Calculated properties

r2SCAN+rVV10 run on SnAsN [P21/c] finished: states at Fermi level with spin-orbit coupling = 0.17 per eV per atom
r2SCAN run on zirconium rhodium nitride (Zr6Rh2N) [C2/m, monoclinic] finished: field gradient Vzz (Rh) = 12.7 ×10²¹ V/m², field gradient's asymmetry (Rh) = 0.50, field gradient Vzz (N) = -0.68 ×10²¹ V/m², field gradient's asymmetry (N) = 0.51, quadrupole coupling size (N) = 0.334 MHz, highest NQR line (N) = 0.293 MHz
r2SCAN run on ordered YPt2Sn0.5Si1.5 [P-4m2, tetragonal] finished: absorption of a small sphere in water (400 to 700 nm) = 19 μm²/μm³, absorption of a small sphere in water (700 to 1350 nm) = 8.7 μm²/μm³
r2SCAN run on magnesium zinc silicide (Mg2ZnSi) [Amm2, orthorhombic] finished: nearest neighbours (Zn–Si) = 2.41 Å, nearest neighbours (Mg–Zn) = 2.71 Å, nearest neighbours (Mg–Si) = 2.73 Å
r2SCAN+rVV10 shifted to the HSE06 gap run on C6H6ClN3O2 [Pc] finished: refractive index at 589 nm (at 32° from a) = 1.51, refractive index at 589 nm (at 38° from c) = 1.90, refractive index at 589 nm (along b) = 2.02
r2SCAN run on Mn-Au compound MnAu7 [Fm-3m, cubic] finished: sizes of spin moments (with spin-orbit coupling, Mn) = 4.42 μB
r2SCAN run on lanthanum cerium actinium nitride (LaCe3Ac4N8) [R-3m, rhombohedral] finished: volume = 18.8 Å³ per atom
r2SCAN+rVV10 run on Ba2CCl2N2 [C2/m, monoclinic] finished: electron effective mass = 0.68 electron masses
r2SCAN+rVV10 shifted to the HSE06 gap run on rubidium holmium thulium sulfide (Rb2HoTmS4) [P2/m, monoclinic] finished: refractive index at 589 nm (perpendicular to the ab plane) = 2.18, refractive index at 589 nm (along b) = 2.28, refractive index at 589 nm (along a) = 2.28
r2SCAN run on β-Cu2P2O7 [C2/m] finished: distance to the next valence band of its spin = 0.16 eV
r2SCAN+rVV10 run on AuLa4S2Se [P2/m, monoclinic] finished: electrons per atom (filled shells, La 5d) = 2.2, band centre from the Fermi level (filled shells, La 5d) = -2.78 eV, electrons per atom (filled shells, La 4f) = 0.2, band centre from the Fermi level (filled shells, La 4f) = -2.72 eV, electrons per atom (filled shells, Au 5d) = 9.5, band centre from the Fermi level (filled shells, Au 5d) = -5.18 eV
r2SCAN run on scandium rhodium boride (ScRh3B2) [P6/mmm, hexagonal] finished: log moment slope with log volume = 1.70, hydrostatic bulk modulus = 231 GPa
r2SCAN run on Sr4Ag3In [Pmm2] finished: interband ε2 (0.5 eV) = 77, interband ε2 (0.75 eV) = 46, interband ε2 (1 eV) = 27, interband ε2 (1.25 eV) = 19, interband ε2 (1.5 eV) = 15, interband ε2 (2 eV) = 8.6
r2SCAN run on palladium platinum antimonide (Pd12PtSb3) [P4/mmm, tetragonal] finished: electrons per atom (filled shells, Sb 5p) = 3.0, band centre from the Fermi level (filled shells, Sb 5p) = -4.89 eV
r2SCAN run on Hf-Co-Ga compound Hf6CoGa2 [P-62m, hexagonal] finished: elastic constant (C11) = 211 GPa, elastic constant (C12) = 89.6 GPa, elastic constant (C13) = 86.1 GPa, elastic constant (C33) = 200 GPa, elastic constant (C44) = 80.5 GPa
r2SCAN run on Ca-Y-Cu compound CaY2Cu3 [P4/mmm, tetragonal] finished: nearest neighbours (Y–Cu) = 2.92 Å, nearest neighbours (Ca–Cu) = 3.14 Å
r2SCAN run on LaMg2Ag2Sn2 [R-3m] finished: field gradient Vzz (La) = 1.92 ×10²¹ V/m², field gradient's asymmetry (La) = 0.00, quadrupole coupling size (La) = 9.56 MHz, highest NQR line (La) = 2.05 MHz, field gradient Vzz (Mg) = 0.44 ×10²¹ V/m², field gradient's asymmetry (Mg) = 0.00
r2SCAN+U run on lithium manganese oxide (Li5Mn5O12) [C2/m, monoclinic] finished: electron effective mass = 3.20 electron masses
HSE06 run on F3Fe4O5 [P1, triclinic] finished: theoretical band gap = 1.40 eV
HSE06 run on Na6MgH8 [Fm-3m] finished: theoretical least direct gap = 4.84 eV, theoretical band gap with spin-orbit coupling = 4.65 eV
r2SCAN run on sodium plutonium oxide (Na5PuO4) [C2/m, monoclinic] finished: formation energy = -1.95 eV per atom
r2SCAN run on calcium palladium platinum germanide (CaPdPtGe2) [P4/nmm, tetragonal] finished: electrons per atom (filled shells, Ge 4p) = 3.0, band centre from the Fermi level (filled shells, Ge 4p) = -3.57 eV
r2SCAN run on Sc-Ru compound Sc3Ru2 [P4/mmm, tetragonal] finished: magnetic moment = 0.13 μB per atom
r2SCAN run on C2GaPV4 [P-6m2, hexagonal] finished: resistivity times mean free path along worst axis = 37.2 ×10⁻¹⁶ Ω m²
r2SCAN+U run on NaLiWCl6 [P-31c] finished: volume = 23.8 Å³ per atom
r2SCAN run on O5SeW [Cc, monoclinic] finished: distance to the next valence band = 0.16 eV
r2SCAN run on iron titanium nitride (FeTi6N4) [Cmcm, orthorhombic] finished: formation energy = -1.49 eV per atom
r2SCAN+rVV10 run on In4As3P [Pmm2] finished: gap slope with pressure = 87.3 meV/GPa, theoretical gap slope with log volume = -5.47 eV, theoretical least direct gap slope with log volume = -5.47 eV, hydrostatic bulk modulus = 62.7 GPa
r2SCAN run on La-Rh-Ga-Sn compound La2Rh5Ga2Sn [P4/mbm, tetragonal] finished: resistivity times mean free path along worst axis = 45.3 ×10⁻¹⁶ Ω m²
r2SCAN run on La-Pt-Cu compound La2PtCu [P2_1/m, monoclinic] finished: electrons per atom (filled shells, Cu 3d) = 9.7, band centre from the Fermi level (filled shells, Cu 3d) = -3.14 eV
r2SCAN run on ordered Rb0.5K1.5ZnSn [Pm, monoclinic] finished: theoretical least direct gap with spin-orbit coupling = 0.75 eV
r2SCAN+rVV10 run on ClI2InPb [Cmcm, orthorhombic] finished: field gradient Vzz (Pb) = 18.4 ×10²¹ V/m², field gradient's asymmetry (Pb) = 0.09, field gradient Vzz (In) = -1.76 ×10²¹ V/m², field gradient's asymmetry (In) = 0.41, quadrupole coupling size (In) = 32.9 MHz, highest NQR line (In) = 5.40 MHz